Calculated properties

Q: What does DFT-r2SCAN give for the (0001) surface plane of ordered Zr₀.₂₅Ti₀.₇₅ [No. 191]?
A: The surface formation energy is 2.01 J/m^2.

Q: What does r2SCAN+rVV10 give for the (0001) surface of Ir3Te4 [R-3m]?
A: The surface formation energy is 0.37 J/m^2.

Q: What does DFT-r2SCAN give for the (101̄4) surface plane of disodium hexafluorotitanate [No. 146]?
A: The surface formation energy is 0.33 J/m^2.

Q: What does DFT-r2SCAN give for the (001) surface plane of Zr₂Al₅Si [No. 11]?
A: The surface formation energy is 1.57 J/m^2.

Task: estimate the DFT-PBEsol result for the (011̄1) surface plane of Sc₃ZrH₄S₂ [No. 156].
Answer: surface formation energy 1.20 J/m^2

Task: estimate the DFT-r2SCAN result for the (311) surface of CaIn2O4 [Fd-3m].
Answer: surface formation energy 1.32 J/m^2

Task: estimate the r2SCAN+rVV10 result for the (010) surface plane of InSi₂P [No. 31] (remark: may be polar).
Answer: surface formation energy 1.04 J/m^2

Task: estimate the r2SCAN+rVV10 result for the (100) surface plane of beryllium tungstate [No. 82].
Answer: surface formation energy 0.46 J/m^2